compound  symmetry  case  theory  remark  result
ScNbMoGa  P4mm  +1% biaxial strain in the (110) plane, other dimensions held  HISS  without LO-TO splitting  top optical phonon 287 cm⁻¹
Cu₃SbS₄  P-43m, no. 215  -2.4% [111] uniaxial strain  PET-OMat-S (machine-learned potential)  -  lowest optical phonon at the zone centre (negative if imaginary) 65.97 cm⁻¹
AgHg2GaS4  I-42m  +2% biaxial strain in the (001) plane, other dimensions held  PET-OMat-S (machine-learned potential)  -  lowest optical phonon at the zone centre (negative if imaginary) 28.45 cm⁻¹
silver scandium fluoride Ag₂ScF₅  Immm, no. 71  under 6 GPa  r²SCAN  -  volume 13.2 Å³ per atom
tin copper germanide SnCuGe  F-43m, no. 216  -  SOGGA  doubtful  density of states within about 0.2 eV of the Fermi level 0.507 states/eV per atom; mean Fermi velocity 9.800 10⁵ m/s
barium strontium calcium selenide Ba₂SrCaSe₄  P2/m, no. 10  -  revTPSS  -  calculated band gap 2.00 eV
Bi₂Si₂O₇  C2/m, no. 12  -  r²SCAN  -  mean electron mass 0.71 electron masses
ordered Ge₀.₅Si₁.₅C₃  Cm, no. 8  under 15 GPa  HSEsol  -  calculated band gap 0.00 eV
sodium indium aluminum sulfide Na₂InAlS₄  I-4, no. 82  -  TASK  -  mean electron mass 0.66 electron masses
BiFe₂SbO₈  Immm, no. 71  +2.4% [100] uniaxial strain  HSE  without LO-TO splitting  top optical phonon 739 cm⁻¹
Al₃InAsP₃  Amm2, no. 38  -  r²SCAN  -  volume 22.3 Å³ per atom
GaAlIn₂P₃As  Cm, no. 8  ε_biax = +1% in the (010) plane, all other strains zero  MACE-MPA-0+D3(BJ) (machine-learned potential)  -  energy relative to the unstrained cell 2.761 meV/atom; mean in-plane stress, positive in tension 1.827 GPa
TaIr5  Cmmm  +1.5% biaxial strain in the (001) plane  HSE  -  volume 14.7 Å³ per atom
cobalt distannide  Fm-3m, no. 225  -1% biaxial strain parallel to (001)  SCAN+rVV10  -  calculated band gap 0.00 eV
aluminum niobate  I-4m2, no. 119  ε_biax = +2% in the (001) plane, all other strains zero  SCAN  -  calculated smallest direct gap 2.322 eV
Ga₃Al₂AsBi₄  Imm2, no. 44  -  GGA-PBEsol  -  bulk modulus 46 GPa
calcium strontium silicide CaSrSi  F-43m, no. 216  -  r²SCAN  without LO-TO splitting  top optical phonon 206 cm⁻¹
Zr2Ti2Se3S5  Cm  -  HSE06+D3(BJ)  -  calculated band gap 0.45 eV
ordered Rb₁.₅K₀.₅S  P-4m2, no. 115  -  GGA-PBEsol  -  lowest optical phonon at the zone centre (negative if imaginary) 52.45 cm⁻¹; mean electronic relative permittivity 3.247; mean lattice thermal conductivity at 300 K 1.593 W/(m K); lattice thermal conductivity across the c axis at 300 K 1.643 W/(m K); lattice thermal conductivity along the c axis at 300 K 1.494 W/(m K); mean lattice thermal conductivity at 300 K with a single isotope of each element 1.596 W/(m K)
B2 AuY  Pm-3m, no. 221  -  PET-OMAD-S (machine-learned potential)  -  bulk modulus 89 GPa
calcium tantalum oxide CaTaO₃  Imma, no. 74  -  DFT-LDA  -  density of states within about 0.4 eV of the Fermi level 0.307 states/eV per atom
Sc3IrRh2Ga3  P-62m  -  PBEsol+DMFT  -  largest lasting moment of a d shell in the paramagnet 0.026 μB; largest instantaneous moment of a d shell 1.177 μB; mass enhancement of the quasiparticles 1.017
iron cobalt silicide Fe₂CoSi  F-43m, no. 216  in the Fe₂CoGe lattice  HSE  -  density of states within about 0.2 eV of the Fermi level 0.662 states/eV per atom; spin polarisation near the Fermi level -64.16 %; largest spin moment on one atom 3.095 μB
ZrV2S4Se2  P-3m1  -1.5% biaxial strain in the (0001) plane  rVV10  -  density of states within about 0.2 eV of the Fermi level 0.410 states/eV per atom; spin polarisation near the Fermi level 66.36 %; largest spin moment on one atom 1.065 μB; energy relative to the unstrained cell 3.967 meV/atom; mean in-plane stress, positive in tension -2.127 GPa
Pd2B  Pnnm  -3.6% biaxial strain in the (100) plane, other dimensions held  GGA-PBEsol  without LO-TO splitting  top optical phonon 668 cm⁻¹
YCuMnGe2  I-4m2  -1.5% uniaxial strain along [110]  r²SCAN  -  lowest optical phonon at the zone centre (negative if imaginary) 94.71 cm⁻¹
zinc nitride ZnN₆  C2, no. 5  -2.4% biaxial strain parallel to (001)  DSH  -  calculated smallest direct gap 6.582 eV
Pb₂GeSSe₂  I4mm, no. 107  -  HSE  -  density 6.809 g/cm³; mean distance to the nearest neighbour 2.736 Å; lattice constant a 4.182 Å; lattice constant c 18.89 Å; mean distance from the Ge site to its 6 nearest neighbours 2.993 Å
Ga₂SiTe  I-42d, no. 122  -  r2SCAN-L  -  volume 25.8 Å³ per atom
TiZnCu₂S₂Se₂  Fmm2, no. 42  -  HSE  without LO-TO splitting  top optical phonon 401 cm⁻¹
ruthenium nickel palladium phosphide Ru₄NiPd₃P₄  P-43m, no. 215  -  GGA-PBEsol  -  energy of formation -0.53 eV per atom
sodium hydrogen selenide  C2, no. 5  -  EV93  -  mean electron mass 0.45 electron masses